Calculated properties

1. Ga1 Hf4 Si1 in #97: DFT-HSE06 elastic constant C33 272.4 GPa, elastic constant C44 111.8 GPa, highest zone-centre vibration of the computed cell 306.2 cm⁻¹, Poisson's ratio (Hill average) 0.211, longitudinal speed of sound in a polycrystal 4.773 km/s, transverse speed of sound in a polycrystal 2.888 km/s
2. As2 Co1 La1 Rh1 in #129: DFT-PBEsol elastic constant C33 241.4 GPa, elastic constant C44 90.13 GPa, Poisson's ratio (Hill average) 0.282
3. Ni1 Pd2 Sc4 Zn1 in #166: DFT-PBEsol elastic constant C33 174.6 GPa, elastic constant C44 28.81 GPa, Poisson's ratio (Hill average) 0.359, longitudinal speed of sound in a polycrystal 5.010 km/s, transverse speed of sound in a polycrystal 2.349 km/s, elastic Debye temperature 305.9 K
4. Sb5 Sc1 Y4 in #87: DFT-PBEsol elastic constant C33 162.6 GPa, elastic constant C44 22.59 GPa, Poisson's ratio (Hill average) 0.266, longitudinal speed of sound in a polycrystal 4.386 km/s, transverse speed of sound in a polycrystal 2.478 km/s, elastic Debye temperature 270.8 K
5. Al3 Ba1 Ga4 in #123: DFT-PBEsol elastic constant C33 128.1 GPa, elastic constant C44 44.59 GPa, Poisson's ratio (Hill average) 0.246
6. Co1 V8 in #139: DFT-PBEsol elastic constant C33 305.2 GPa, elastic constant C44 39.03 GPa, Poisson's ratio (Hill average) 0.379, longitudinal speed of sound in a polycrystal 6.408 km/s, transverse speed of sound in a polycrystal 2.828 km/s, elastic Debye temperature 409.5 K
7. CaIrSn3 in I4mm: DFT-PBEsol elastic constant C33 112.9 GPa, elastic constant C44 7.59 GPa, Poisson's ratio (Hill average) 0.408, longitudinal speed of sound in a polycrystal 3.531 km/s, transverse speed of sound in a polycrystal 1.393 km/s, elastic Debye temperature 161.3 K
8. Ga4 Mo1 Rh5 in #123: DFT-PBEsol elastic constant C33 258.3 GPa, elastic constant C44 112.1 GPa, Poisson's ratio (Hill average) 0.344, longitudinal speed of sound in a polycrystal 5.560 km/s, transverse speed of sound in a polycrystal 2.710 km/s, elastic Debye temperature 379.9 K
9. BeCdSi2P4 in I-4: DFT-PBEsol elastic constant C33 139.3 GPa, elastic constant C44 66.55 GPa, highest zone-centre vibration of the computed cell 527.9 cm⁻¹, Poisson's ratio (Hill average) 0.256, longitudinal speed of sound in a polycrystal 6.884 km/s, transverse speed of sound in a polycrystal 3.944 km/s
10. Ag1 Mg3 Sr4 in #123: DFT-PBEsol elastic constant C33 32.57 GPa, elastic constant C44 19.00 GPa, Poisson's ratio (Hill average) 0.259, longitudinal speed of sound in a polycrystal 3.543 km/s, transverse speed of sound in a polycrystal 2.021 km/s, elastic Debye temperature 208.0 K
11. Ga1 Nb1 in #141: DFT-PBEsol elastic constant C33 310.7 GPa, elastic constant C44 58.63 GPa, Poisson's ratio (Hill average) 0.293, longitudinal speed of sound in a polycrystal 5.799 km/s, transverse speed of sound in a polycrystal 3.137 km/s, elastic Debye temperature 411.8 K
12. Ag1 W6 in #148: DFT-PBEsol elastic constant C33 500.6 GPa, elastic constant C44 99.62 GPa, Poisson's ratio (Hill average) 0.328, longitudinal speed of sound in a polycrystal 4.918 km/s, transverse speed of sound in a polycrystal 2.487 km/s, elastic Debye temperature 330.9 K
13. Pd1 Sc6 Si2 in #189: DFT-PBEsol elastic constant C33 105.0 GPa, elastic constant C44 56.59 GPa, Poisson's ratio (Hill average) 0.328, longitudinal speed of sound in a polycrystal 5.739 km/s, transverse speed of sound in a polycrystal 2.906 km/s, elastic Debye temperature 358.4 K
14. Bi1 Sb1 Sc2 in #194: DFT-HSE06 elastic constant C33 114.9 GPa, elastic constant C44 56.48 GPa, Poisson's ratio (Hill average) 0.252
15. Cl12 Cs1 I2 Rb1 in #166: DFT-PBEsol elastic constant C33 27.47 GPa, elastic constant C44 2.71 GPa, highest zone-centre vibration of the computed cell 275.8 cm⁻¹, median energy of the optical transitions 4.036 eV, energy of mixing from CsICl6 and RbICl6 in the R-3m structure -0.151 meV/atom, Poisson's ratio (Hill average) 0.308
16. Al2 Ir3 Mo1 in #123: DFT-PBEsol elastic constant C33 375.7 GPa, elastic constant C44 185.9 GPa, Poisson's ratio (Hill average) 0.262, longitudinal speed of sound in a polycrystal 5.752 km/s, transverse speed of sound in a polycrystal 3.264 km/s, elastic Debye temperature 451.1 K
17. Ga1 Ge1 Te3 in #162: rVV10 elastic constant C33 30.58 GPa, elastic constant C44 6.65 GPa, highest zone-centre vibration of the computed cell 252.2 cm⁻¹, Poisson's ratio (Hill average) 0.304
18. Ag2 I4 Mg1 in #121: GFN1-xTB (tight binding) elastic constant C33 18.72 GPa, elastic constant C44 8.61 GPa, highest zone-centre vibration of the computed cell 259.4 cm⁻¹, Poisson's ratio (Hill average) 0.286, longitudinal speed of sound in a polycrystal 2.042 km/s, transverse speed of sound in a polycrystal 1.118 km/s
19. Ca1 Hf1 O8 V2 in #119: DFT-PBEsol elastic constant C33 349.8 GPa, elastic constant C44 46.27 GPa, Poisson's ratio (Hill average) 0.333, longitudinal speed of sound in a polycrystal 6.699 km/s, transverse speed of sound in a polycrystal 3.353 km/s, elastic Debye temperature 484.6 K
20. Ca3 Ni7 Si2 in #166: DFT-PBEsol elastic constant C33 214.8 GPa, elastic constant C44 53.87 GPa, Poisson's ratio (Hill average) 0.291, longitudinal speed of sound in a polycrystal 5.708 km/s, transverse speed of sound in a polycrystal 3.098 km/s, elastic Debye temperature 423.8 K
21. Ta6NbCo6 in R-3m: DFT-r2SCAN elastic constant C33 420.5 GPa, elastic constant C44 89.18 GPa, Poisson's ratio (Hill average) 0.292, longitudinal speed of sound in a polycrystal 5.351 km/s, transverse speed of sound in a polycrystal 2.899 km/s, elastic Debye temperature 399.2 K
22. Au1 Cu1 Si2 Y2 in #187: DFT-PBEsol elastic constant C33 107.6 GPa, elastic constant C44 58.30 GPa, Poisson's ratio (Hill average) 0.277, longitudinal speed of sound in a polycrystal 5.002 km/s, transverse speed of sound in a polycrystal 2.780 km/s, elastic Debye temperature 344.6 K
23. Mg1 Si1 Te4 Tl2 in #121: DFT-PBEsol elastic constant C33 59.60 GPa, elastic constant C44 13.60 GPa, Poisson's ratio (Hill average) 0.295, longitudinal speed of sound in a polycrystal 2.562 km/s, transverse speed of sound in a polycrystal 1.381 km/s, elastic Debye temperature 147.4 K
24. hR24-WB3: DFT-PBEsol elastic constant C33 475.2 GPa, elastic constant C44 277.8 GPa, Poisson's ratio (Hill average) 0.177, longitudinal speed of sound in a polycrystal 7.978 km/s, transverse speed of sound in a polycrystal 4.997 km/s, elastic Debye temperature 785.7 K